Calculated properties

Crystal & Space group & Method & Remark & Formation enthalpy [eV/atom] \\
\hline
HfSn$_2$Se$_6$ & No. 12 & LDA & doubtful: it includes the strain energy of another functional's geometry & -0.65 \\
Cu$_3$POSe$_3$ & No. 8 & HSE06 & doubtful: it includes the strain energy of another functional's geometry & -0.49 \\
La2TaPt4Si3 & P-4m2 & optB88-vdW & - & -0.97 \\
W$_2$VSnS$_8$ & No. 44 & r2SCAN+rVV10 & doubtful: it includes the strain energy of another functional's geometry & -0.75 \\